Simulation summary

RS-DDH run on orthorhombic magnesium orthosilicate (space group Cmc2_1), Pd_Mg (4-fold site), 1 in 12 finished: computed largest energy gap near the Fermi level = 5.247 eV, computed energy gap between occupied and unoccupied states = 5.247 eV; vs lab value: undoped Mg2SiO4 (forsterite, olivine, Pnma): band gap = 8.8 eV (approximate)
HSE run on tetragonal Sc6ZnGeN8 (space group P-42m), As_N (next to 1 Ge and 3 Sc), 1 in 16 finished: computed largest energy gap near the Fermi level = 2.470 eV, computed energy gap between occupied and unoccupied states = 2.470 eV